Compound; Case; Functional; Remark; Result
first reaction intermediate formed when the H2PO4⁻ ion cleaves the Si-O bond of SiF3-OSiH3 (a model cluster for SiO2) in aqueous solution; "3 further explicit waters, etchant at 1 mol/L, associative path; at this point: adduct"; B3LYP-D4/C-PCM; -; r(Si–O_leaving) 1.642 Å
the second intermediate in the aqueous cleavage of the Si-O bond of Si(OSiH3)F2-OSiH3 (a cluster model of SiO2) by H2F3⁻; "3 further explicit waters, etchant at 1 mol/L, associative path; at this point: adduct"; B3LYP-D4/C-PCM; -; r(Si–O_leaving) 1.803 Å
the second intermediate in the aqueous cleavage of the Si-O bond of SiH(OSiH3)2-OSiH3 (a cluster model of hydrogen silsesquioxane) by acid hydrolysis with H3O⁺; "3 further explicit waters, etchant at 1 mol/L, associative path; at this point: adduct"; B3LYP-D4/C-PCM; -; r(Si–O_leaving) 1.970 Å
first transition state in the aqueous cleavage of the Si-O bond of Si(CH3)2(OH)-OSiH3 (a cluster model of a low-k organosilicate) by water; "3 further explicit waters, in pure water, associative path; at this point: Si-O forms and 2 H transfers"; B3LYP-D4/C-PCM; -; "r(Si–O_leaving) 1.831 Å; imaginary frequency magnitude 718 cm-1; bond-forming Si–O distance 1.874 Å; ∠(forming bond, bond to LG) 174 deg"
third transition state for Si–O bond cleavage in Si(OH)2F-OSiH3 (SiO2 cluster model) by HF in water; "no further explicit waters, etchant at 1 mol/L, associative path; at this point: Si-O breaks"; B3LYP-D4/C-PCM; the vibrations don't confirm a saddle; "r(Si–O_leaving) 2.386 Å; imaginary frequency magnitude 24 cm-1"
the product complex of the gas-phase ligand exchange Cu(acac)2 + SiH2Cl2 → CuH(acac) + SiHCl2OC(CH3)(CHC(CH3)(O)); "doublet; acac: acetylacetonate"; ωB97X-D3(BJ); -; "d(Si–O) for the bond formed by the reaction 1.77 Å; MBO of the Si–O bond that forms in the reaction 1.64"
fourth transition state in the aqueous cleavage of the Si-O bond of SiF3-OGe(OH)3 (a cluster model of SiGe's oxide) by HF with H3O⁺; "3 further explicit waters, etchant at 1 mol/L, its parts already together, associative path; at this point: Si-O breaks"; B3LYP-D4/C-PCM; -; "r(Si–O_leaving) 3.004 Å; imaginary frequency magnitude 63 cm-1"
TS1 for Si–O bond cleavage in Si(OH)F2-OSi(OH)3 (SiO2 cluster model) by aqueous OH⁻; "3 further explicit waters, etchant at 1 mol/L, associative path; at this point: Si-O forms and H transfer"; B3LYP-D4/C-PCM; -; "r(Si–O_leaving) 1.623 Å; imaginary frequency magnitude 147 cm-1; bond-forming Si–O distance 2.196 Å; ∠(forming bond, bond to LG) 86 deg"
fourth transition state in the aqueous cleavage of the Si-O bond of Si(NH2)2(OH)-OSiH3 (a cluster model of silicon oxynitride) by acid hydrolysis with H3O⁺; "3 further explicit waters, etchant at 1 mol/L, associative path; at this point: Si-O forms"; B3LYP-D4/C-PCM; -; "r(Si–O_leaving) 1.670 Å; imaginary frequency magnitude 93 cm-1; bond-forming Si–O distance 2.451 Å; ∠(forming bond, bond to LG) 178 deg"
third transition state in the aqueous cleavage of the Si-O bond of Si(NH2)(OH)2-OSiH3 (a cluster model of silicon oxynitride) by acid hydrolysis with H3O⁺; "3 further explicit waters, etchant at 1 mol/L, associative path; at this point: H transfer"; B3LYP-D4/C-PCM; -; "r(Si–O_leaving) 1.874 Å; imaginary frequency magnitude 494 cm-1"
transition state 1 in the aqueous-phase Si–O scission of the SiO2 model cluster Si(OSiH3)2(OH)-OSiH3 by HF; "3 further explicit waters, etchant at 1 mol/L, associative path; at this point: Si-F forms and 2 H transfers"; B3LYP-D4/C-PCM; -; "r(Si–O_leaving) 1.682 Å; imaginary frequency magnitude 155 cm-1; bond-forming Si–F distance 2.092 Å; ∠(forming bond, bond to LG) 177 deg"
reactant complex of the gas-phase reaction CH3C(O)OH + SiH(NH2)3 → H2 + Si(NH2)3(OC(O)(CH3)); "singlet; second reactant: a molecular model of a hydride on nitride; surface modeled: silicon nitride"; ωB97X-D3(BJ); -; "d(Si–O) for the bond formed by the reaction 3.79 Å; MBO of the Si–O bond that forms in the reaction 0.00"
first intermediate in the aqueous cleavage of the Si-O bond of SiF3-OSi(NH2)3 (a cluster model of silicon oxynitride) by OH⁻; "3 further explicit waters, etchant at 1 mol/L, associative path; at this point: adduct"; B3LYP-D4/C-PCM; -; r(Si–O_leaving) 1.623 Å
fourth transition state in the aqueous cleavage of the Si-O bond of Si(OSiH3)(OH)2-OSiH3 (a cluster model of SiO2) by water (helped by F⁻); "3 further explicit waters, etchant at 1 mol/L, associative path; at this point: Si-O breaks"; B3LYP-D4/C-PCM; -; "r(Si–O_leaving) 2.217 Å; imaginary frequency magnitude 101 cm-1"
second transition state in the aqueous cleavage of the Si-O bond of Si(CH3)(OH)2-OSi(OH)3 (a cluster model of a low-k organosilicate) by HF with H3O⁺; "3 further explicit waters, etchant at 1 mol/L, its parts already together, associative path; at this point: H transfer"; B3LYP-D4/C-PCM; -; "r(Si–O_leaving) 1.864 Å; imaginary frequency magnitude 516 cm-1"
fourth transition state in the aqueous cleavage of the Si-O bond of SiF2-O in the ring SiF2O(SiH2O)3 (a cluster model of SiO2) by F⁻; "3 further explicit waters, etchant at 1 mol/L, associative path; at this point: Si-O breaks"; B3LYP-D4/C-PCM; -; "r(Si–O_leaving) 3.136 Å; imaginary frequency magnitude 40 cm-1"
third transition state in the aqueous cleavage of the Si-O bond of SiF3-OSi(CH3)3 (a cluster model of a silylated oxide or low-k film) by F⁻; "3 further explicit waters, etchant at 1 mol/L, associative path; at this point: 3 H transfers"; B3LYP-D4/C-PCM; -; "r(Si–O_leaving) 1.773 Å; imaginary frequency magnitude 677 cm-1"
second transition state in the aqueous cleavage of the Si-O bond of Si(OSiH3)2(OH)-OSiH3 (a cluster model of SiO2) by HF with HCl; "3 further explicit waters, etchant at 1 mol/L, its parts already together, associative path; at this point: H transfer"; B3LYP-D4/C-PCM; -; "r(Si–O_leaving) 1.807 Å; imaginary frequency magnitude 423 cm-1"
SiO2 cluster model Si(OH)3-OSi(OH)F2 in the intermediate state of its Si–O bond-breaking reaction with HF in water; "3 further explicit waters, etchant at 1 mol/L, associative path; at this point: adduct"; B3LYP-D4/C-PCM; -; "r(Si–O_leaving) 1.727 Å; silicon–fluorine distance in the new bond 1.740 Å; ∠(new bond, bond to LG) 177 deg"
intermediate in the aqueous cleavage of the Si-O bond of Si(CH2NH2)(OH)2-OSiH3 (a cluster model of a low-k film or a silane's monolayer) by acid hydrolysis with H3O⁺; "3 further explicit waters, etchant at 1 mol/L, associative path; at this point: adduct"; B3LYP-D4/C-PCM; -; r(Si–O_leaving) 1.777 Å
intermediate in the aqueous cleavage of the Si-O bond of Si(OH)F2-OSiH3 (a cluster model of SiO2) by water (helped by ethylenediamine); "3 further explicit waters, etchant at 1 mol/L, associative path; at this point: adduct"; B3LYP-D4/C-PCM; -; r(Si–O_leaving) 1.684 Å
second intermediate in the aqueous cleavage of the Si-O bond of Si(OH)3-OAl(OH)3⁻ (a cluster model of a silicate of Al) by HF; "3 further explicit waters, etchant at 1 mol/L, associative path; at this point: adduct"; B3LYP-D4/C-PCM; -; "r(Si–O_leaving) 1.840 Å; silicon–fluorine distance in the new bond 1.725 Å; ∠(new bond, bond to LG) 177 deg"
intermediate in the aqueous cleavage of the Si-O bond of Si(OSi(OH)3)2F-OSi(OH)3 (a cluster model of SiO2) by HF with H3O⁺; "3 further explicit waters, etchant at 1 mol/L, its parts already together, associative path; at this point: adduct"; B3LYP-D4/C-PCM; -; r(Si–O_leaving) 1.665 Å
third intermediate in the aqueous cleavage of the Si-O bond of Si(OH)3-OH by HF with acetic acid; "3 further explicit waters, etchant at 1 mol/L, its parts already together, associative path; at this point: adduct"; B3LYP-D4/C-PCM; -; "r(Si–O_leaving) 1.833 Å; silicon–fluorine distance in the new bond 1.707 Å; ∠(new bond, bond to LG) 177 deg"
the first intermediate in the aqueous cleavage of the Si-O bond of SiF2-O in the ring SiF2O(SiH2O) (a cluster model of strained SiO2) by HF; "3 further explicit waters, etchant at 1 mol/L, associative path; at this point: adduct"; B3LYP-D4/C-PCM; -; r(Si–O_leaving) 1.863 Å
second transition state of H3PO4-aided water attack on the SiO2 model cluster Si(OSiH3)2Cl-OSiH3 in aqueous solution (Si–O cleavage pathway); "3 further explicit waters, etchant at 1 mol/L, associative path; at this point: H transfer"; B3LYP-D4/C-PCM; -; "r(Si–O_leaving) 1.706 Å; imaginary frequency magnitude 490 cm-1"
the third transition state in the aqueous cleavage of the Si-O bond of Si(OH)-O at a corner of the prism Si6O9, on the edge between its two triangles, whose other corners bear H (a cluster model of SiO2) by water; "3 further explicit waters, in pure water, associative path; at this point: Si-O breaks and 2 H transfers"; B3LYP-D4/C-PCM; -; "r(Si–O_leaving) 2.101 Å; imaginary frequency magnitude 386 cm-1"
the second transition state in the aqueous cleavage of the Si-O bond of Si(OH)2F-OSi(OH)3 (a cluster model of SiO2) by F⁻ with NH4⁺; "3 further explicit waters, etchant at 1 mol/L, its parts already together, associative path; at this point: Si-O breaks"; B3LYP-D4/C-PCM; -; "r(Si–O_leaving) 2.644 Å; imaginary frequency magnitude 37 cm-1"
the fourth transition state in the aqueous cleavage of the Si-O bond of Si(NH2)3-OSiH3 (a cluster model of silicon oxynitride) by HF; "3 further explicit waters, etchant at 1 mol/L, associative path; at this point: Si-O breaks"; B3LYP-D4/C-PCM; -; "r(Si–O_leaving) 2.907 Å; imaginary frequency magnitude 66 cm-1"
Si(OH)3–OSi(OSiH3)3 molecule in water; bond at the dash intact, prior to any attack; B3LYP-D4/C-PCM; -; r(Si–O_leaving) 1.629 Å
second transition state in the aqueous cleavage of the Si-O bond of Si(OH)3-OPO(OH)2 (a cluster model of phosphosilicate glass) by F⁻; "3 further explicit waters, etchant at 1 mol/L, associative path; at this point: Si-O breaks"; B3LYP-D4/C-PCM; -; "r(Si–O_leaving) 2.306 Å; imaginary frequency magnitude 134 cm-1"
the first transition state in the aqueous cleavage of the Si-O bond of Si(OH)2-O in the ring Si(OH)2O(Si(OH)2O) (a cluster model of strained SiO2) by acid hydrolysis with H3O⁺; "3 further explicit waters, etchant at 1 mol/L, associative path; at this point: Si-O forms"; B3LYP-D4/C-PCM; -; "r(Si–O_leaving) 1.673 Å; imaginary frequency magnitude 84 cm-1; bond-forming Si–O distance 2.854 Å; ∠(forming bond, bond to LG) 85 deg"